First-principles data

[DFT (r2SCAN)] Ru (P63/mmc), ordered alloy with Cr substituting for 1 of 16 Ru atoms, charge-neutral Ru15Cr cell with P-6m2 symmetry (remark: good to about 1 Å³): volume change per Cr atom relative to the pure host = -0.7 Å^3
[RPBE//rev-vdW-DF2] Rh(acac)3 adsorbed on Rh(211) precovered with 5.6 CO per nm², 1.78 nm² cell, acac: acetylacetonate (remark: the same calculation in rev-vdW-DF2 missed its lab check on clean surfaces): ΔE_ads (negative for stable adsorption) = 1.91 eV, E_ads − E_ads(clean surface), positive if weaker = 1.88 eV
[PBEsol on HSE06 geometries] monoclinic ZrO2, Ga_Zr–C_O, charge +2, spin 1/2, on the O site with 3 Zr at a mean 2.09 Å, about C1 symmetry, nucleus: Zr with 6 O at 2.02 to 2.28 Å and 1 C at 2.68 Å, 2.68 Å from the atom with the most spin (remark: the isotropic part is numerically unsure by about 3 MHz; the isotropic part lacks core polarization): a_iso(⁹¹Zr) = -8.20 MHz
[r²SCAN-D4//ωB97X-D3(BJ)] pre-reaction complex of the gas-phase protolysis RhClI2 + HI → RhI3 + HCl, spin multiplicity 1 (remark: not checked against measurements; a ground state's spin is unsure): enthalpy change from the free reactants at 298 K = -48.1 kJ mol⁻¹
[hybrid DFT (HSE06)] ordered Hf0.5Zr0.5O2 (Pc), Pt_Hf defect, polar orthorhombic phase, Hf and Zr in alternate (001) planes, charge -3, spin 1/2, about C1 symmetry, nucleus: O with 1 Hf at 1.99 Å, 1 Zr at 2.07 Å and 1 Pt at 2.26 Å, 2.26 Å from the atom with the most spin (remark: this charge is never the stable one): integrated p spin density inside the atomic PAW sphere = 0.108 electrons
[LAK on r²SCAN geometries] a-In–Ga–Zn–O with cation ratio In:Ga:Zn = 1:4:1, H atom (of a hydroxyl; nearest O at 0.983 and 1.70 Å; its O has Ga at 1.89 Å (which has 3 O), In at 2.22 Å (6 O)) at an O vacancy holding two H (charge +2; as one H on metal and a hydroxyl; the missing O was bonded to 3 Ga; nearest metals Ga at 1.5 Å, Zn at 2.9 Å, Ga at 3.0 Å, Ga at 3.0 Å and Ga at 3.0 Å) (remark: such values missed their lab check, which had only other elements; a learned potential made the glass; includes a lasting rearrangement of the glass): C_Q(²H) = 0.232 MHz, asymmetry ηQ of the quadrupole coupling tensor = 0.09
[DFT (r2SCAN)] cubic Y2O3, Cu_Y defect, charge -2, on the Y site with 6 O at 2.25 to 2.33 Å, atom: O with 3 Y at 2.13 to 2.22 Å, 2.6 Å from the defect: O Bader charge q (ground state) = -1.43 e, Δq_Bader(O) relative to the pristine bulk = 0.04 e
[r²SCAN+rVV10] Zr/o-Hf0.5Zr0.5O2/Zr stack in short circuit ((001)-oriented Pca2_1 film, (0001)-oriented metal), 8 cation planes thick, ordered alloy, hcp Zr strained to fit the film, abrupt single-domain model, polarization counted from cubic fluorite, polarized from bottom to top, with one O moved from the film's outermost layer into the electrode at the bottom interface, one per 79 Å², neutral cell, planes counted from the interface that the polarization points away from (remark: not checked against measurements; the electrode is strained by up to 6.6%; an electrode reconstructed): g(EF) for cation layer 7 = 0.021 per eV per cation, g(EF) for cation layer 8 = 0.26 per eV per cation
[PBEsol on r²SCAN geometries] hydroxylated monoclinic HfO2(-111), 2.3 terminal and 2.3 bridging OH groups per square nanometre, one impact of a neutral 50 eV Ar atom, incident along the normal, aimed at a point 0.1 Å from the highest Hf atom, on a line that passes 1.78 Å from O 0.7 Å below the top and 0.10 Å from Hf 1.7 Å below the top, slab at 0 K, at the moment of the greatest force on the projectile (remark: not checked against measurements; the pseudopotentials make the closest collision's repulsion too high; one trajectory, not a mean): potential energy relative to the slab at rest and the projectile at infinity = 39.58 eV
[BEEF-vdW on rev-vdW-DF2 geometries] bare rutile SnO2(110), ordered monolayer of the amine C18H39N (R-NH2 → RNH2*, R = octadecyl), 4.66 molecules per nm², 2 per cell (remark: not checked against measurements; sensitive to the slab's thickness; not every molecule is bonded to the surface): energy of reaction per attached molecule starting from the unfunctionalised substrate and the gas (negative if downhill) = -1.94 eV
[HSE06 on r²SCAN+rVV10 geometries] Sn-doped antipolar orthorhombic Pbca Hf0.5Zr0.5O2 with 6.25% of the cation sites occupied by Sn, epitaxially strained to the (001) plane of the polar phase at +2% biaxial strain, in its own lowest-energy orientation, single Hf15Zr15Sn2O64 SQS (remark: not checked against measurements): energy relative to the polar orthorhombic Pca2_1 film = -0.7 meV per formula unit
[r²SCAN+rVV10] GaN(10-10) with one OH on each top Ga and one H on each top N, after adsorption of 1.0 HF per nm², surface unit cell of 0.99 nm² (remark: a rebuilt layer, which a real surface needn't reach): vacuum-level shift ΔE_vac from the unmodified surface, with the slab-interior potential as reference = 0.07 eV